First-principles data

ωB97X-D3(BJ) run on transition state of the gas-phase ligand exchange TaCl5 + SiH3N(CH3)2 → Ta(N(CH3)2)Cl4 + SiH3Cl, singlet path finished: magnitude of the imaginary wavenumber = 145 cm⁻¹, sum of Hirshfeld charges on the atoms of the first reactant = 0.01 e
r2SCAN run on Ag atom at the [1-210]-axis symmetric tilt grain boundary on the (10-11) plane of hcp Ru, one solute atom per 0.66 nm² (remark: only its sign was checked against measurements) finished: Rice-Wang ΔW_sep per solute, no solute migration to a better surface site after cleavage (< 0 embrittling) = -1.41 eV, ΔW_sep per unit area, no solute redistribution after cleavage = -0.34 J m⁻²
LDA on r2SCAN+rVV10 geometries run on wurtzite AlN(0001) thin film sandwiched between TiN(110) electrodes under short-circuit conditions, 8 cation planes thick, rock-salt TiN strained to fit the film, abrupt single-domain model (remark: not checked against measurements; the electrode is strained by up to 6.0%) finished: out-of-plane internal field E_int in the film (positive if parallel to the polarization) = -8.1 MV/cm
transition-state theory on optB88-vdW//r2SCAN+rVV10 run on bare Mo(110) slab, HfCl4 adsorbed on a full inhibitor layer of (dimethylamino)trimethylsilane (bound by SiMe3(NMe2) → SiC5H14N* + ½ H2; 2.0 per nm²), less one molecule per cell,, 1.54 nm² cell, gas at 10 Pa (remark: not checked against measurements; with estimated vibrations) finished: log10(θ) at adsorption-desorption equilibrium for the intact molecule, 250 °C, reactions ignored = 0.0
r2SCAN run on low quartz (silicon dioxide), C_{Si} defect, charge 0, C2 symmetry, local vibrational mode: the 4th highest of 6, in a phonon gap (remark: its lab check passed, but had no case like this) finished: harmonic frequency = 950 cm⁻¹, vibrational frequency in the harmonic approximation with the defect's C labelled as ¹³C rather than ¹²C = 936 cm⁻¹
PBEsol run on Cu6 cluster on Cu(100), unreacted with the surface (remark: the same calculation in r2SCAN+rVV10 missed its lab check; a larger cell may hold a lower, longer shape) finished: energy of the heaped or upright form less the flat-lying form = 0.73 eV
r2SCAN run on germanium (Ge) [Fd-3m], substitutional Ni on the Ge site at the 90° Shockley partial dislocation, Burgers vector 1/6⟨112⟩, line along ⟨110⟩, glide plane (111), core structure: glide set, with the double-period reconstruction, one defect per 16.1 Å of line (remark: not checked against measurements) finished: ε(-1/-2) − E_VBM,bulk at the core = 0.15 eV, 0/-1 charge-state transition energy in the bulk crystal, away from the dislocation, referenced to the bulk valence band edge = 0.09 eV
PBEsol ΔSCF on HSE06 geometries run on SiO2 on the (0001) and (000-1) surfaces of 4H-SiC, O atom (bonded to 2 Si at 1.62 to 1.63 Å with an angle of 147°; 3.2 Å from the defect's centre; 3.8 Å into the amorphous SiO2 from the interface at the Si face (0001) of 4H-SiC) at a Si dangling bond (backed by three O) (charge 0; spin moment 1 μB; 4.6 Å into the amorphous SiO2 from the interface at the Si face (0001) of 4H-SiC) in a stack (remark: atoms' shifts narrowly missed their lab check; one small model of the interface; the mean of any spin-split line) finished: ΔEB(O 1s) relative to the same atom in the defect-free system = -0.01 eV